Computed values

reaction Ru(C6H6)(chd)* → Ru(cyclo[CH2CHCHCHCHCH])(C6H6)* + H* on Ru(10-15) precovered with 5.9 NH per nm², 1.69 nm² cell, chd: 1,3-cyclohexadiene by RPBE//rev-vdW-DF2 (remark: the barrier may be far too high, as the path may not begin at the reactant's lowest pose; the layer rearranges into a higher form than its reference, and a lower one may exist; the search may have missed a lower arrangement of the layer; DFT didn't follow the whole path) -> energy of the transition state relative to the gas-phase reactant 1.97 eV